{"compound": "BaCuSn", "space_group": "P-6m2", "method": "GGA-PBEsol", "lattice parameter a [Å]": 4.447, "cell length c [Å]": 5.068}
{"compound": "Al5 As1 Sb4(100) slab", "space_group": "Imm2, #44", "system": "film 6.4 angstroms in thickness", "method": "r²SCAN", "electron affinity χ [eV]": 4.88}